Formula & Space group & Method & Result \\
\hline
FeCo10B3 & Fm-3m & r2SCAN & mean Bader basin volume (Fe) 10.7 Å³; mean Bader basin volume (Co) 10.5 Å³; mean Bader basin volume (B) 7.5 Å³ \\
Ag2ZrS3 & Cc, No. 9 & r2SCAN & hole mass (at 13° from the normal to the bc plane) 0.54 m_e; hole mass (along b) 1.4 m_e; hole mass (at 13° from c) 2.7 m_e \\